Calculated properties

Crystal & Case & Functional & Remark & Reverse barrier referenced to the products adsorbed separately [eV] \\
\hline
Si2H6(a) → SiH3SiH2(a) + H(a) on the Mo(110) surface with a preadsorbed oxygen density of 10.7 atoms/nm² & 1.12 nm² of surface per periodic cell & RPBE//rev-vdW-DF2 & the layer rearranges into a lower form than its reference; the layer rearranges into a higher form than its reference, and a lower one may exist; an adsorbed state may be short-lived; the layer has a lower arrangement that the search missed; the barrier may be too low, as DFT didn't follow the whole path & 1.45 \\